Calculations on vanadium at the Al position in AlN (charge +2, atom: N with 1 V at 1.83 Å and 3 Al at 1.98 Å, 1.8 Å from the defect) with DFT (r2SCAN) yield a Bader charge of N (ground state) of -1.94 e and a change in the Bader charge of N (from the perfect crystal) of 0.46 e.

Calculations on a surface N atom (bonded to H and 3 Ga; level with the adsorbate-free surface's top heavy atom) beside reacted MeOH (split into CH3O (on Ga) and H (on N)) on pristine GaN(10-10) (surface coverage 1.01 nm⁻²) with r2SCAN on r2SCAN+rVV10 geometries (remark: other products may be lower) yield a Bader charge of N (ground state) of -1.51 e and a Bader charge of N (with the core hole, counting its charge) of -1.33 e.

Calculations on a complex of Cl at the C position and N at the C position in 4H-SiC in P63mc (4H polytype, charge 0, on the C site with 4 Si at 1.88 to 1.90 Å, atom: N with 3 Si at 1.74 to 1.78 Å, part of the defect) with DFT (r2SCAN) yield a Bader charge of N (ground state) of -2.27 e.

Calculations on a surface N atom (bonded to 2 H and 2 Si; donating an H bond to Cl, donating an H bond to N; 2.1 Å below the adsorbate-free surface's top heavy atom) beside reacted HCl (split into Cl (with no bond to the surface) and H (on N)) on amorphous Si2N2O with 1.7 NH2, 3.4 OH and 3.4 NH per nm² (surface coverage 0.85 nm⁻²) with r2SCAN on r2SCAN+rVV10 geometries (remark: one small patch, and a learned potential made the glass; the surface is metastable, as it has a lower form; other products may be lower) yield a Bader charge of N (ground state) of -1.86 e and a Bader charge of N (with the core hole, counting its charge) of -1.59 e.

With r2SCAN on r2SCAN+rVV10 geometries, we obtain for an N atom (in C6H19HfN4; bonded to H, N and Hf; accepting an H bond from O) of the adsorbed product of the step O-Hf(NEtMe)3* + N2H4 → O-Hf(NEtMe)2(NHNH2)* + HNEtMe (earlier: Hf(NEtMe)4 binds at O-H and loses NEtMe as HNEtMe) on α-cristobalite SiO2(101) with 4.9 Q³ silanols/nm² (surface coverage 0.61 nm⁻²) (remark: the product may have lower forms) a Bader charge of N (ground state) of -0.95 e, a Bader charge of N (with the core hole, counting its charge) of -0.92 e and an adsorbate's gain of Bader electrons with the core hole (which overstates the charge transfer) of 0.17.

Calculations on N on Si's site at the intrinsic stacking fault on (111) in Si in Fd-3m (charge +1) with r2SCAN (VASP) yield a Bader charge of N (on the site nearest the fault plane) of -2.1 e, a shortest N-Si distance (on the site nearest the fault plane) of 2.018 Å, a displacement of N off its site (on the site nearest the fault plane) of 0.02 Å, a Bader charge of N (far from the fault) of -2.1 e, a shortest N-Si distance (far from the fault) of 2.024 Å and a displacement of N off its site (far from the fault) of 0.00 Å.

Calculations on a complex of Mg at the Si position and a missing N atom in beta-Si3N4 (net charge +1, on the nitrogen lattice site with 3 N–Si bonds of 1.73 Å) with DFT (r2SCAN) yield a Bader charge of N (mean over 2 atoms 3.3 Å from the defect's centre) of -2.30 e, a Bader charge of N (mean over 2 atoms 3.5 Å from the defect's centre) of -2.30 e and a Bader charge of N (one atom 3.7 Å from the defect's centre) of -2.29 e.

With r2SCAN on r2SCAN+rVV10 geometries, we obtain for an N atom (bonded to 2 C and Al; one of 3 alike) of intact adsorbed Al(NMe2)3 on Ru(0001), with a quarter layer of O in hcp hollows (2×2) (coverage 0.99 per nm²) a Bader charge of N (ground state) of -1.46 e, a Bader charge of N (with the core hole, counting its charge) of -1.30 e and an adsorbate's gain of Bader electrons with the core hole (which overstates the charge transfer) of 0.56.

Calculations on an N atom (bonded to 2 C and Si, and to Ti of the surface) of intact adsorbed trimethyl(pyrrolidino)silane on pristine TiN(100) (surface coverage 0.86 nm⁻²) with r2SCAN on r2SCAN+rVV10 geometries yield a Bader charge of N (ground state) of -1.44 e.

With r2SCAN on r2SCAN+rVV10 geometries, we obtain for an N atom (in C4H12N2Zr; bonded to 2 C and Zr; accepting an H bond from O; one of 2 alike) of the adsorbed product of the step O-H* + O-Zr(NMe2)3* → (O)2Zr(NMe2)2* + HNMe2 (earlier: Zr(NMe2)4 binds at O-H and loses NMe2 as HNMe2) on hydroxyl-covered (0001) face of alpha-Al2O3 bearing 15.3 bridged OH groups per square nanometre (surface coverage 0.73 nm⁻²) (remark: the product may have lower forms) a Bader charge of N (ground state) of -1.31 e, a Bader charge of N (with the core hole, counting its charge) of -1.23 e and an adsorbate's gain of Bader electrons with the core hole (which overstates the charge transfer) of 0.21.

With r2SCAN on r2SCAN+rVV10 geometries, we obtain for an N atom (in C4H13NSi2; bonded to H and 2 Si, and to Ir of the surface) of reacted SiMe3(NHSiMe3) (split into C4H13NSi2 (on Ir) and 2 × CH3 (on Ir)) on bare Ir(111) (coverage 0.98 per nm²) (remark: other products may be lower) a Bader charge of N (ground state) of -1.79 e, a Bader charge of N (with the core hole, counting its charge) of -1.57 e and an adsorbate's gain of Bader electrons with the core hole (which overstates the charge transfer) of 0.82.

With r2SCAN on r2SCAN+rVV10 geometries, we obtain for an N atom (in H7NSi3; bonded to 3 Si, and to W of the surface) of reacted trisilylamine (split into H8NSi3 (on W) and H (on W)) on bare (110)-oriented tungsten surface (surface coverage 0.88 nm⁻²) (remark: other products may be lower) a Bader charge of N (ground state) of -2.20 e, a Bader charge of N (with the core hole, counting its charge) of -1.73 e and an adsorbate's gain of Bader electrons with the core hole (which overstates the charge transfer) of 0.92.

With DFT (r2SCAN), we obtain for O on N's site in BN in F-43m (charge +1, atom: N with 4 B at 1.53 to 1.58 Å, 2.5 Å from the defect) a Bader charge of N (ground state) of -2.20 e and a change in the Bader charge of N (from the perfect crystal) of -0.01 e.

With DFT (r2SCAN), we obtain for an N atom (bonded to 6 Ti at 2.04 to 2.10 Å; 3.0 Å from the defect's centre; 1.1 Å into the electrode from the electrode's outer plane that the polarization points towards) at O on N's site (1.1 Å into the electrode from the electrode's outer plane that the polarization points towards) in a stack of TiN(111)/Hf0.5Zr0.5O2 (orthorhombic)/TiN(111) + 5.6 O/nm² (remark: one small model of the interface; the oxide has a head-to-head domain wall) a Bader charge of N (ground state) of -1.93 e.

With DFT (r2SCAN), we obtain for N interstitial migration in Hf in P63/mmc (at the highest-energy saddle point for 3D diffusion, N coordinated by 3 Hf) a Bader charge of N of -1.74 e and a Bader volume of N of 12.7 Å³.

With r2SCAN on r2SCAN+rVV10 geometries, we obtain for an N atom (bonded to 2 C and Hf; one of 2 alike) of intact adsorbed HfCp(NMe2)3 on pristine NiAl(110) (surface coverage 1.08 nm⁻²) (remark: the hole is probably overscreened in this small cell; a charge-transfer final state, so the main line may lie higher) a Bader charge of N (with the core hole, counting its charge) of -1.20 e and an adsorbate's gain of Bader electrons with the core hole (which overstates the charge transfer) of 0.61.